Simulation summary

Li hop via O-Si⁴⁺-O (Si(001)/SiO2 interface, model B, around site 28, ∠Si-O-Si 153°/134°, strain ε = -1.5%)
functional: HSE06 (CP2K, on relaxed structures, mesh: 3)
formation energy referenced to the atom in crystalline Si: -0.872 eV
total-energy change for the migration step: -0.104 eV

Σ = 19 (116) CSL boundary in Ir with the second atomic arrangement
functional: PET-MAD (a learned potential)
grain boundary energy: 1.63 J/m2
GB excess volume: 0.257 Å

oxygen on a monolayer of Pt on Cu on Pt(111) at -1.5% strain
functional: PET-MAD (a learned potential)
O adsorption energy at 1/4 ML coverage: -1.75 eV
differential adsorption energy of oxygen on going from 1/4 to 1/2 monolayer: -0.934 eV
oxygen adsorption energy for the coverage step from 1/2 to 1 ML: 0.188 eV
perpendicular O–substrate stretch at θ = 1/4 ML: 467 cm-1

a (11-24) grain boundary in Ru with O in hole 1 and O for its roomy atom and O for its tight atom
functional: PET-MAD (a learned potential)
segregation energy normalized by the number of defects: -0.993 eV
grain boundary energy: 0.219 J/m2
GB excess volume: 1.17 Å